Calculations on a (100)-oriented surface of Pt2ScSi2 [P4/nmm, no. 129] (5.8 Å film) with PBEsol yield a surface energy of 1.75 J/m².
With PBEsol, we obtain for Zn-site Hg (Hg_Zn) in Ba3Sn2Zn2 [C2/m, no. 12] (1 in 8) a substitution energy of -0.68 eV.
With PBEsol, we obtain for neutral antisite W on the Al sublattice (W_Al) (next to 9 Al and 3 W) in Al5W [P-1, no. 2] (36-atom cell) a density of states within about 0.4 eV of the Fermi level of 0.285 states/eV per atom.
Calculations on neutral antisite Nb on the In sublattice (Nb_In) in InNb [I4/mmm, no. 139] (24-atom cell, Nb-rich) with PBEsol yield a formation energy of 0.98 eV.
With HISS, we obtain for a (001)-oriented surface of CrNi2 [I4/mmm, no. 139] (5.3 Å film) (remark: doubtful) a work function of 4.06 eV.
Calculations on S-site Cl (Cl_S) (site 4 of 4) in a sheet of Hf3S4Se4Ti (1 in 12) with r2SCAN yield a work function of 5.23 eV.
Calculations on NiO4S [Cmcm, no. 63] with LDA (remark: not the ground state) yield a calculated widest gap near the Fermi level of 0.383 eV and a calculated gap between filled and empty levels of 0.383 eV.
Calculations on a (100)-oriented surface of CdO4Se [Pmn21, no. 31] (13.1 Å film) with PBEsol yield an electron affinity of 5.90 eV.
With HSE06, we obtain for a neutral Al-on-P antisite in Al4PAs3 [Pm] (32-atom cell) a calculated widest gap near the Fermi level of 0.838 eV, a calculated gap between filled and empty levels of 0.586 eV, a net spin moment of the cell of 2 μB and a largest spin moment on one atom of 0.166 μB.
With GAM, we obtain for a neutral vacant Ge site (Va_Ge) in GeSiSn [I-4m2, no. 119] (30-atom cell, from the pure elements) (remark: doubtful: it includes the strain energy of another functional's geometry) a formation energy of 2.07 eV.
Calculations on Hf-site Y (Y_Hf) in HfTe6TiZr [P3m1, no. 156] (1 in 4) with PET-OMat-S (machine-learned potential) (remark: doubtful: it includes the strain energy of another functional's geometry) yield a substitution energy of -0.65 eV.
With PBEsol, we obtain for P-site As (As_P) (3-fold site) in NiPW [P31m, no. 157] (1 in 9) a density of states within about 0.4 eV of the Fermi level of 0.591 states/eV per atom.
Calculations on a (100)-oriented surface of theta-Al2O3 (22.9 Å film) with r²SCAN+rVV10 yield a calculated band gap of 5.16 eV. Measurements on bulk Al2O3 (θ, C2/m) find a band gap of 7.4 eV.
Calculations on Cr23C6-type Fe23B6 [Fm-3m] with PBEsol yield a formation energy of -0.20 eV per atom.
Calculations on Pb-site In (In_Pb) in BiFO2Pb [P21/m, no. 11] (1 in 6) with r2SCAN (remark: doubtful) yield a calculated widest gap near the Fermi level of 0.815 eV.
Calculations on the (100) surface of NbWGe2Si2 [C2/m] (8.1 Å film) with r2SCAN yield a density of states within about 0.2 eV of the Fermi level of 0.516 states/eV per atom.
Calculations on F5Fr2OV [I4mm, no. 107] with DD-RSH-CAM yield a calculated widest gap near the Fermi level of 8.447 eV and a calculated gap between filled and empty levels of 8.447 eV.
Calculations on a (0001)-oriented surface of hexagonal Gd2O3 (17.5 Å film) with LDA yield a magnetic moment of 2.80 μB per atom.
Calculations on LiCuAg2ZrSe4 [P-42m] with r2SCAN yield a hole mass (harmonic mean over directions) of 0.808 m_e.
With PBEsol, we obtain for a (110)-oriented surface of RhV2W [P4/mmm, no. 123] (6.4 Å film) a surface energy of 2.88 J/m².
Calculations on a (100)-oriented surface of O5PbTi2 [Pmmn, no. 59] (9.3 Å film) with SevenNet-l3i5 (machine-learned potential) yield a surface energy of 0.67 J/m².
Calculations on Si-site Sb (Sb_Si) in In6N8SiZn [P-42m, no. 111] (1 in 4) with HSE06 (remark: doubtful: it includes the strain energy of another functional's geometry) yield a substitution energy of 4.29 eV.
With LDA, we obtain for Si substituting for Ga (site 1 of 3) in InGa5P4As2 [C222] (1 in 10) (remark: doubtful: it includes the strain energy of another functional's geometry) a substitution energy of 1.21 eV.
With PET-OMat-S (machine-learned potential), we obtain for neutral interstitial Zr (Zr_i) in Si3TiWZr3 [P-6c2, no. 188] (32-atom cell, from the pure elements) a formation energy of 3.73 eV.